First-principles data

DFT-HSE06 run on C14H20CoCuN4O12 in P-1, (100) surface, ending in O over H and HO, from the bulk band edges finished: VBM depth below vacuum = 6.14 eV